Computed values

| Compound | System | Theory | Remark | Result |
|---|---|---|---|---|
| gas-phase reaction Hf(CH3O)(MeCp)2(CH3) + SiH(NH2)3 → HfH(MeCp)2(CH3) + Si(NH2)3(OCH3) | second reactant: a molecular model of a hydride on nitride; surface modeled: silicon nitride | r2SCAN-D4//ωB97X-D3(BJ) | not checked against measurements; the saddle lies below the separated products; part of the path wasn't followed, so the barrier may be higher | Δ‡H at 298 K referenced to the separated reactants (singlet reaction path) 20.7 kJ mol⁻¹ |
| the gas-phase ligand exchange Rh(C2H4)2(acac) + GeH4 → RhH(C2H4)2 + GeH3OC(CH3)(CHC(CH3)(O)) | acac: acetylacetonate | ωB97M-V//ωB97X-D3(BJ) | not checked against measurements; a far lower saddle may exist | ΔHTS (298 K, singlet, step 2 of 2, vs. separated reactants) 127.3 kJ mol⁻¹ |
| ligand redistribution TaCl₅(g) + Ga(CH₃)₃(g) → Ta(CH₃)Cl₄(g) + Ga(CH₃)₂Cl(g) | - | PBE0-D3(BJ)//ωB97X-D3(BJ) | not checked against measurements | ΔHTS (298 K, singlet, step 1 of 2, vs. separated reactants) -20.0 kJ mol⁻¹ |
| the gas-phase ligand exchange WOF4 + BCl3 → WOClF3 + BCl2F | - | PW6B95-D3(BJ)//ωB97X-D3(BJ) | not checked against measurements | ΔHTS (298 K, singlet, step 1 of 2, vs. separated reactants) 4.2 kJ mol⁻¹ |
| gas-phase reaction Hf(CH3O)(MeCp)2(CH3) + cyclo[CH2SiH2CH2SiH2] → Hf(CH2SiH2CH2SiH2OCH3)(MeCp)2(CH3) | second reactant: a molecular model of a carbosilane ring of two Si; surface modeled: a low-k organosilicate | PBE0-D3(BJ)//ωB97X-D3(BJ) | not checked against measurements; part of the path wasn't followed, so the barrier may be higher | Δ‡H at 298 K referenced to the separated reactants (singlet reaction path) 69.9 kJ mol⁻¹ |
| gas-phase ligand exchange MoO2(acac)2 + BCl3 → MoO2(acac)Cl + BCl2OC(CH3)(CHC(CH3)(O)) | acac: acetylacetonate | ωB97M-V//ωB97X-D3(BJ) | not checked against measurements; part of the path wasn't followed, so the barrier may be higher | Δ‡H at 298 K referenced to the separated reactants (singlet reaction path) 18.8 kJ mol⁻¹ |
| gas-phase insertion pathway from WO₂Cl₂ + GeH₂ to WO₂(GeH₂Cl)Cl | - | PBE0-D3(BJ)//ωB97X-D3(BJ) | the same calculation in ωB97M-V missed its lab check on activation energies | ΔHTS (298 K, singlet, step 2 of 2, vs. separated reactants) -136.7 kJ mol⁻¹ |
| the gas-phase oxidative addition NiCl2 + N2H4 → Ni(NH2)2Cl2 | - | PW6B95-D3(BJ)//ωB97X-D3(BJ) | the same calculation in ωB97M-V missed its lab check on activation energies; spin-contaminated | enthalpy of the transition state at 298 K relative to the separated reactants for step 2 of 2 on the triplet pathway 92.7 kJ mol⁻¹ |
| the gas-phase insertion AlCl3 + GeH2 → Al(GeH2Cl)Cl2 | - | PW6B95-D3(BJ)//ωB97X-D3(BJ) | the same calculation in ωB97M-V missed its lab check on activation energies | ΔHTS (298 K, singlet, step 2 of 2, vs. separated reactants) -104.5 kJ mol⁻¹ |
| gas-phase addition Ta((CH₃)₃CN)(N(CH₃)₂)3 + SiH₂Cl₂ → Ta(SiH₂ClNC(CH₃)₃)(N(CH₃)₂)3Cl | - | ωB97M-V//ωB97X-D3(BJ) | not checked against measurements | ΔHTS (298 K, singlet, step 1 of 2, vs. separated reactants) -7.4 kJ mol⁻¹ |
| vapor-phase oxidative addition (OA) step RhCl(PF₃) + GeH₄ → RhH(GeH₃)Cl(PF₃) | - | PW6B95-D3(BJ)//ωB97X-D3(BJ) | the same calculation in ωB97M-V missed its lab check on activation energies; a lower saddle may exist | enthalpy of the transition state at 298 K relative to the separated reactants for step 2 of 2 on the triplet pathway 46.6 kJ mol⁻¹ |
| vapour-phase ligand metathesis Pt(CH₃)₂(1,5-C8H12) + GeH₄ → PtH(CH₃)(1,5-C8H12) + GeH₃CH₃ | cod: 1,5-cyclooctadiene | ωB97M-V//ωB97X-D3(BJ) | not checked against measurements | ΔHTS (298 K, singlet, step 2 of 2, vs. separated reactants) 115.3 kJ mol⁻¹ |
| the gas-phase insertion MoO2Cl2 + GeH2 → MoO2(GeH2Cl)Cl | - | r2SCAN-D4//ωB97X-D3(BJ) | the same calculation in ωB97M-V missed its lab check on activation energies | ΔHTS (298 K, singlet, step 2 of 2, vs. separated reactants) -136.5 kJ mol⁻¹ |
| ligand exchange Co(acac)2 + BCl₃ → Co(acac)Cl + BCl₂OC(CH₃)(CHC(CH₃)(O)) in the gas phase | acac: acetylacetonate | ωB97M-V//ωB97X-D3(BJ) | not checked against measurements | quartet-path TS enthalpy at 298 K, elementary step 2 of 2, from separated reactants -38.4 kJ mol⁻¹ |
| gas-phase reaction RhF₆ + CH₃CH₂OH → Rh(CH₃CH₂O)F₅ + HF | - | r2SCAN-D4//ωB97X-D3(BJ) | the same calculation in ωB97M-V missed its lab check on activation energies; spin-contaminated | ΔH≠ at T = 298 K, doublet spin surface, step 1 of 2, relative to separated reactants -44.6 kJ mol⁻¹ |
| the gas-phase ligand exchange RuOF4 + AlI3 → RuOF3I + AlFI2 | - | PW6B95-D3(BJ)//ωB97X-D3(BJ) | not checked against measurements | ΔHTS (298 K, singlet, step 2 of 2, vs. separated reactants) -130.4 kJ mol⁻¹ |
| gas-phase ligand metathesis Ir(hfac)(CO)₂ + AlCl₃ → IrCl(CO)₂ + Al(hfac)Cl₂ | hfac: hexafluoroacetylacetonate | PBE0-D3(BJ)//ωB97X-D3(BJ) | not checked against measurements | ΔHTS (298 K, singlet, step 2 of 2, vs. separated reactants) -63.1 kJ mol⁻¹ |